Crystal; Space group; Theory; Remark; Result
ScPdGe; P-6m2; DFT (r2SCAN); -; "Drude plasma energy ħΩ_p 4.74 eV; rms electron group velocity at E_F 5.70 ×10⁵ m/s; resistivity–mean free path product (ρλ) 13.7 ×10⁻¹⁶ Ω m²; plasma frequency along the direction where it is lowest 3.73 eV; ω_p,max 6.29 eV; ρ × λ (best axis) 7.33 ×10⁻¹⁶ Ω m²"
TaWMn4; P-3m1; DFT (r2SCAN); -; "average QTAIM charge of Ta 0.71 e; average QTAIM charge of W -0.11 e; average QTAIM charge of Mn -0.15 e"
LiCaGaN2; P21/c; DFT (r2SCAN); -; "absolute value of eQV_zz/h at the calcium nucleus 2.03 MHz; highest nuclear quadrupole resonance frequency of calcium 0.400 MHz; EFG V_zz (Ga) -2.54 ×10²¹ V/m²; Ga-site field-gradient asymmetry parameter 0.58; absolute value of eQV_zz/h at the gallium nucleus 10.5 MHz; highest nuclear quadrupole resonance frequency of gallium 5.53 MHz"
YBiGeO5; Pbca; r²SCAN shifted to the HSE06 gap + spin-orbit coupling; -; "refractive index n along [100] at λ = 589 nm 2.09; refractive index along the b axis at 589 nm 2.07; index of refraction along c at a wavelength of 589 nm 2.07"
KLiBe2Cl6; R-3; r²SCAN+rVV10; -; "average QTAIM atomic volume of K 21.2 Å³; average QTAIM atomic volume of Li 3.7 Å³; average QTAIM atomic volume of Be 2.1 Å³; average QTAIM atomic volume of Cl 35.2 Å³"
CaNiSiO4·H2O; Cc; r²SCAN+U shifted to the HSE06 gap; -; "absorption threshold for vertical transitions at α = 1 μm⁻¹ 4.74 eV; calculated onset–gap separation (E_onset − E_gap) 0.13 eV; absorption threshold for vertical transitions at α = 10 μm⁻¹ 5.22 eV; 589 nm absorption coefficient due to k-conserving transitions 0.00 per μm; ideal solar conversion efficiency of a 0.5 micron thick PV cell without phonon-assisted absorption 0.0 %"
LaYFe4; F-43m; r²SCAN + spin-orbit coupling; -; magnetic polarization J (spin only) 0.91 T
Ba6Pd2Ag; P-31m; DFT (r2SCAN); -; "average QTAIM atomic volume of Ba 45.3 Å³; average QTAIM atomic volume of Pd 46.3 Å³; average QTAIM atomic volume of Ag 58.9 Å³"
YZrNi10; Pmmm; DFT (r2SCAN); -; ΔH_f -0.3 eV atom⁻¹
YPd2GeSi; P4/nmm; DFT (r2SCAN); -; "number of 4d electrons per yttrium atom in filled states 2.0; E_F-referenced center of mass of the occupied Y 4d partial DOS -2.55 eV; number of 4d electrons per palladium atom in filled states 9.2; E_F-referenced center of mass of the occupied Pd 4d partial DOS -4.04 eV; number of 4s electrons per germanium atom in filled states 1.4; E_F-referenced center of mass of the occupied Ge 4s partial DOS -8.89 eV"
SbS2; P21; r²SCAN+rVV10; -; "average QTAIM atomic volume of Sb 21.8 Å³; average QTAIM atomic volume of S 25.2 Å³"
SrCuAu4Al2; R-3m; DFT (r2SCAN); -; "Sr 4d contribution to N(E_F) in states per eV per Sr atom 0.48; Cu 3d contribution to N(E_F) in states per eV per Cu atom 0.088; Au 5d contribution to N(E_F) in states per eV per Au atom 0.094; Al 3p contribution to N(E_F) in states per eV per Al atom 0.43"
ordered Hg0.5Zn0.5Te; Pmn21; hybrid DFT (HSE06); -; "calculated min. direct gap 0.92 eV; calculated E_g^SOC 0.69 eV; calculated minimum direct band gap with spin-orbit coupling 0.69 eV"
Pd2Zn3Al; C2/c; DFT (r2SCAN); -; "absorption cross section per unit volume of a small sphere in water from 400 to 700 nm 20 μm²/μm³; absorption cross section per unit volume of a small sphere in water from 700 to 1350 nm 3.9 μm²/μm³"
RaVSi2O7; I4/mmm; r²SCAN+U; -; "energy above the convex hull 0.0 meV per atom; ρ 5.05 g/cm3; formation enthalpy with spin-orbit coupling -3.058 eV atom⁻¹"
LuAlO3; Imma; DFT (r2SCAN); -; "average QTAIM atomic volume of Lu 11.6 Å³; average QTAIM atomic volume of Al 3.0 Å³; average QTAIM atomic volume of O 11.7 Å³"
Cs2KNiBr6; P-3m1; r²SCAN+U+rVV10; -; "EFG V_zz (Cs) 6.02 ×10²¹ V/m²; Cs-site field-gradient asymmetry parameter 0.00; absolute value of eQV_zz/h at the cesium nucleus 0.500 MHz; highest nuclear quadrupole resonance frequency of cesium 0.107 MHz; EFG V_zz (K) -2.29 ×10²¹ V/m²; K-site field-gradient asymmetry parameter 0.00"
HfTiCu; I4mm; DFT (r2SCAN); -; "average QTAIM charge of Hf 0.30 e; average QTAIM charge of Ti 0.92 e; average QTAIM charge of Cu -1.22 e"
C6H16N6O6; P21/c; r²SCAN+rVV10 shifted to the HSE06 gap; -; "refractive index extrapolated to infinite wavelength 1.68; optical permittivity ε_opt 2.84; optical constant n at 589 nm 1.72; long-wavelength birefringence 0.329; 589 nm birefringence 0.365; constringence 26"
TiMo2Ga2; P4/mbm; DFT (r2SCAN); -; ΔH_f -0.3 eV atom⁻¹
SrPd2Al2; P4/nmm; DFT (r2SCAN); metallic, and in good metals electrons carry most of the heat; "Pugh ratio (K/G) 3.56; longitudinal wave velocity 4.48 km s⁻¹; S-wave velocity V_S 2.03 km s⁻¹; Debye-averaged speed of sound 2.29 km s⁻¹; Debye temperature T_D 251 K; minimum lattice thermal conductivity κ_min 0.64 W m⁻¹ K⁻¹"
TlPbPSe4; Pna21; r²SCAN+rVV10 shifted to the HSE06 gap; -; "calculated onset–gap separation (E_onset − E_gap) 0.37 eV; absorption threshold for vertical transitions at α = 10 μm⁻¹ 2.74 eV; 589 nm absorption coefficient due to k-conserving transitions 0.46 per μm; ideal solar conversion efficiency of a 0.5 micron thick PV cell without phonon-assisted absorption 15.6 %"
Li2Sc2NpS6; C2/m; DFT (r2SCAN); -; separation of the two highest valence bands in the VBM spin channel 0.00 eV
CaLa2Si6; P6/mmm; DFT (r2SCAN); -; DOS at the Fermi level 0.59 per eV per atom